DFT results

Crystal & System & Method & Minimum spin population on one MeO ligand (Hirshfeld) & Highest Hirshfeld spin density on a single methoxy group \\
\hline
gaseous SiMe(OMe)3⁺ & doublet, cation of: trimethoxy(methyl)silane & ωB97X-D3(BJ) & 0.01 & 0.50 \\